DFT results

Within r2SCAN with HSE06 band edges, a film of TiN on AlP (001) (remark: this method failed a lab check: a barrier's change between two contacts on one III–V crystal; this method failed a lab check: a barrier's change between two nitrides or other such compounds on Si or Ge) is found to have a Schottky barrier to the conduction band of 0.84 eV and a Schottky barrier to the valence band of 1.42 eV.
Within r2SCAN with HSE06 band edges, Zr2Si on H-terminated diamond(110) (remark: this method failed its lab check) is found to have a Schottky barrier to the conduction band of 4.48 eV and a Schottky barrier to the valence band of 0.82 eV.
a film of MoP on Si (111) was studied in r²SCAN, where its areal energy density of the interface equals 1.22 J/m2.
Within r2SCAN+rVV10 with HSE06 band edges, Fm-3m Al(100) on Pm-3m Na3OCl(100) (remark: this method failed a lab check: a barrier's change between two metals on one substrate) is found to have a Schottky barrier to the conduction band of -0.07 eV and a Schottky barrier to the valence band of 3.73 eV.
Within r2SCAN+rVV10 with HSE06 band edges, P4/mmm TiAlN2(001) [rock salt (100)] on F-43m HoNiSb(100) (remark: this method failed a lab check: a barrier's change between two metals on one substrate; 4f levels left out) is found to have a Schottky barrier to the conduction band of 0.17 eV and a Schottky barrier to the valence band of 0.25 eV.
the crystalline Ta3ScN4/amorphous HfO2 interface, with 7 O/nm² at the interface was studied in r²SCAN (remark: a learned potential made the glass; this method failed its lab check), where its EWF equals 4.587 eV.
Within dielectric-dependent PBE0, amorphous Sr0.7Si0.3O1.3 on GaN (remark: a learned potential made the glass) is found to have a calculated Eg (insulator) of 5.765 eV.
F-43m InSb(110) on Fd-3m Ag2MoO4(110) was studied in r2SCAN+rVV10, where its work of separation W_sep equals 0.88 J/m2, its shortest nearest-neighbor distance across the interface equals 2.07 angstrom and its interface dipole Δ equals -0.34 eV.
Within HSE06 + spin-orbit coupling, the Si1−xSnx (x = 0.125)–Si1−xGex (x = 0.40625) heterointerface, strained to Si (001) is found to have a conduction-band edge of Si0.59375Ge0.40625 above that of Si0.875Sn0.125 of 0.171 eV, a valence-band edge of Si0.875Sn0.125 above that of Si0.59375Ge0.40625 of 0.061 eV, a calculated bandgap of Si0.875Sn0.125 of 0.600 eV and a calculated bandgap of Si0.59375Ge0.40625 of 0.831 eV.
Within r2SCAN+rVV10, single-layer BiOI contacted by NiAl (110) is found to have an unrelaxed work of separation W_sep of 0.285 J/m2, a vertical distance between the monolayer and the surface of 3.651 angstrom, a contact work function of 4.896 eV and an E_vac(with sheet) − E_vac(without sheet) of -0.324 eV.
Within r2SCAN+rVV10 with HSE06 band edges, the cubic HoTl (111)/cubic C (111) interface (remark: this method failed a lab check: a barrier's change between two metals on one substrate; 4f levels left out) is found to have a Schottky barrier to the conduction band of 4.24 eV and a Schottky barrier to the valence band of 1.06 eV.
orthorhombic PtSi (011) deposited on CsCl-type LiTl (100) was studied in r2SCAN+rVV10, where its work of separation W_sep equals 1.90 J/m2, its shortest nearest-neighbor distance across the interface equals 2.50 angstrom and its Φ(PtSi) − Φ(LiTl) equals 2.29 eV.
bcc Nb (110) deposited on cubic TiCoSb (110) was studied in r2SCAN+rVV10 (remark: this method failed a lab check: work of separation), where its work of separation W_sep equals 3.61 J/m2.
I4/mcm Ta2Ni(211) on Fm-3m Mg2Si(110) was studied in r2SCAN+rVV10, where its shortest nearest-neighbor distance across the interface equals 2.27 angstrom and its interface dipole Δ equals 0.36 eV.
I41/amd Sn(100) on F-43m CdTe(110) was studied in r2SCAN+rVV10 (remark: this method failed a lab check: work of separation), where its work of separation W_sep equals 0.42 J/m2.
Within r²SCAN, the largely disordered Hf3Ca/amorphous HfO2 interface, with 4.5 O/nm² at the interface (remark: a learned potential made the glass) is found to have a separated-electrode WF of 3.217 eV.
trigonal Si3N4 (10-10) deposited on tetragonal SnO (001) was studied in r2SCAN+rVV10, where its work of separation W_sep equals 0.97 J/m2, its shortest nearest-neighbor distance across the interface equals 2.07 angstrom and its interface dipole Δ equals 0.53 eV.
Within r2SCAN+rVV10, cubic YB12 (100) deposited on rock-salt KF (100) (remark: this method failed a lab check: work of separation) is found to have a work of separation W_sep of 0.75 J/m2.
hexagonal Pd2Si (11-21) deposited on tetragonal Li2CN2 (101) was studied in r2SCAN+rVV10 (remark: this method failed a lab check: work of separation), where its work of separation W_sep equals 0.80 J/m2.
Within r²SCAN, Cu3Hf on amorphous ZrO2 (remark: a learned potential made the glass) is found to have a separated-electrode WF of 3.877 eV and an unrelaxed work of separation of 2.524 J/m2.
Fm-3m ThP(100) on Fm-3m HfN(100) was studied in r2SCAN+rVV10, where its work of separation W_sep equals 1.38 J/m2, its shortest nearest-neighbor distance across the interface equals 2.68 angstrom and its Φ(ThP) − Φ(HfN) equals 0.72 eV.
cubic LaN (100) deposited on cubic C (100) was studied in r2SCAN+rVV10, where its shortest nearest-neighbor distance across the interface equals 1.30 angstrom.
the ZnTiO3 (0001)/Ru (0001) interface was studied in r2SCAN+rVV10 (remark: this method failed a lab check: a work of adhesion's change between two substrates), where its work of separation W_sep equals 1.40 J/m2, its interfacial work of adhesion (bounded above by 2γ of the metal) equals 1.40 J/m2 and its equilibrium contact angle equals 125 °.
the amorphous La0.7Si0.3ON0.43/GaN interface was studied in dielectric-dependent PBE0 (remark: a learned potential made the glass), where its calculated Eg (insulator) equals 4.089 eV.